Simulation summary

thermal (non-plasma) ALD of TiSi2 on the Si/Ti-terminated C54-TiSi2(131) surface (lattice axes a < b < c), TiCl4 first, then SiH4, doses: 10 Pa for 2 s then 100 Pa for 10 s, with 5 s purges
functional: a mean-field microkinetic model on r2SCAN+rVV10//rev-vdW-DF2 (worse than guessing on published processes)
remark: this model missed its lab check; some by-products' volatility is assumed; saturation is unsure, as dense layers rebuild the surface; no growth of TiSi2; that may be false, as this functional puts deposition too far uphill
net growth per cycle (GPC) of Si at 100 °C: 0.00 atoms/nm²
net growth per cycle (GPC) of Ti at 100 °C: 0.00 atoms/nm²
net growth per cycle (GPC) of Si at 200 °C: 0.00 atoms/nm²
net growth per cycle (GPC) of Ti at 200 °C: 0.00 atoms/nm²
net growth per cycle (GPC) of Si at 300 °C: 0.00 atoms/nm²
net growth per cycle (GPC) of Ti at 300 °C: 0.00 atoms/nm²